Computed values

wurtzite ZnS (space group P63mc), +1.5% biaxial strain in the (0001) plane, other dimensions held
functional: PBE0@PBE
theoretical minimum direct band gap: 4.104 eV
experimental value: unstrained ZnS (2H, P63mc): band gap = 3.91 eV (2 K, gap at Gamma)

laurite (ruthenium disulphide)
functional: WC
theoretical minimum direct band gap: 0.731 eV
experimental value: smallest direct gap = 1.85 eV